Simulation summary

interstitial molecular N₂ in amorphous indium gallium oxide (In:Ga = 1:1), at a void-edge site hosting molecular N₂ at q = 0, neither N coordinated to a metal, EF = EC, N₂ gas reference
functional: HSE06 (relaxed in HSE06)
remark: a learned potential made the glass; not checked against measurements; without dispersion; one site in one model
E^f (q = 0): 1.19 eV

amorphous In-Zn oxide (In:Zn = 1:1), O atom (bonded to 1 In and 3 Zn; 2.90 Å from the defect) at an O vacancy holding one H (charge +1; as H on metal; the missing O was bonded to 1 In and 3 Zn; nearest metals Zn at 1.9 Å, In at 1.9 Å, Zn at 2.1 Å, Zn at 2.6 Å and Zn at 3.3 Å)
functional: r2SCAN meta-GGA
remark: not checked against measurements; a learned potential made the glass; without the cell's charged background, about 0.2 eV higher per unit of positive charge; with the core hole its sign may differ
initial-state ΔBE(O 1s) vs. the O mean in the defect-free film: 0.05 eV
ΔEB(O 1s, initial state) with respect to the same site in the defect-free cell: 0.20 eV

elementary step SiCl₃I* → SiCl₃* + I* on the Si-terminated (011) surface of PtSi (axes b < a < c)
functional: RPBE//rev-vdW-DF2
ETS relative to the gas-phase reactant: 0.76 eV

CH₃ + O → CH₂ + OH reaction with all species adsorbed on W(110)
functional: rev-vdW-DF2
breaking C-H bond distance at the TS: 1.59 Å
dTS(H-O), forming bond: 1.21 Å
absolute value of the transition-state imaginary frequency, frozen slab: 1362 1/cm
net Bader charge of the adsorbate at the transition state: -1.52 e
zero-point energy correction to the forward activation energy: -0.13 eV

the gas-phase dissociative ionization e⁻ + c-C5H10 → C5H9⁺ (SMILES [CH]1CCCC1) + H + 2 e⁻, parent molecule: cyclopentane
functional: r2SCAN-D4//ωB97X-D3(BJ)
thermochemical threshold at 0 K: 10.98 eV

β-Si₃N₄ in P6₃/m, Fe_Si defect, net spin moment: 4 μB for charge 0, 5 μB for charge -1
functional: HISS
remark: the spin is unsure; may be a broken-symmetry spin state; such values missed their lab check
emission bandwidth at 0 K for electron capture by a center of charge 0: 0.65 eV

amorphous indium zinc oxide with an atomic In:Zn ratio of 2:1, O atom (bonded to 4 In; 3.90 Å from the defect) at interstitial H (charge +1; as a hydroxyl; nearest metals Zn at 2.3 Å, In at 2.6 Å, In at 2.7 Å, In at 2.8 Å and In at 2.8 Å)
functional: HSE06 on r2SCAN geometries
remark: such values missed their lab check; a learned potential made the glass
¹⁷O NMR quadrupolar coupling parameter C_Q: -3.23 MHz

the reaction CO* → C* + O* on Si-terminated CoSi2(111) precovered with 3.6 CO per nm², 1.12 nm² cell
functional: optB88-vdW//rev-vdW-DF2
remark: the same calculation in rev-vdW-DF2 missed its lab check on clean surfaces' barriers
Ea from the adsorbed reactant: 2.05 eV
Ea of the reverse step, with the products adsorbed apart as the reference: 0.51 eV
ETS relative to the gas-phase reactant: 1.19 eV
ETS(covered) − ETS(clean), both relative to the gas phase: 0.56 eV